First-principles data

Formula & System & Theory & Remark & avg. ICOHP (W–O back bonds, intact), before modification, surface W binding 1 added Cl [eV] & Average W-O back-bond ICOHP after surface modification (unbroken bonds, surface W with 1 added Cl) [eV] \\
\hline
initially bare m-WO$_3$(001) after substitution of 0.9 O/nm² by 2 Cl per O removed & periodic surface cell, 1.08 nm² in area & r2SCAN+rVV10 & from a provisional projection & -6.62 & -6.85 \\